crystal & space group & system & functional & result \\
\hline
cubic intermetallic GdCu$_4$Ag & F$\bar{4}$3m & - & r2SCAN meta-GGA & average self-force constant of Gd 129 N/m; average self-force constant of Cu 98 N/m; average self-force constant of Ag 64 N/m \\
tetragonal intermetallic CoIn$_3$ & P4$_2$/mnm & at T = 600 K & r2SCAN meta-GGA & third- to second-order force ratio F$_3$/F$_2$ in percent at classical thermal displacements 27; percentage contribution of four-phonon processes to the scattering of heat-carrying phonons 20; tunnelling contribution as a percentage of thermal conductivity 26 \\
Ni2GeO4 & Fd-3m & - & r²SCAN+U & magnetic moment per atom 0.00 Bohr magnetons per atom \\
CdZn3S4 & P-43m & at 600 K & r2SCAN meta-GGA & κ$_{lat}$ 6.2 W m-1 K-1; phonon thermal conductivity of the isotopically pure crystal 6.3 W m-1 K-1; polycrystalline lattice thermal conductivity (100 nm grain size) 3.2 W m-1 K-1; lattice thermal diffusivity α$_L$ 3.2 mm²/s; C$_V$ 1.93 MJ/(m³ K); anharmonic phonon linewidth as a percentage of phonon frequency (weighted by heat capacity) 3.4 \\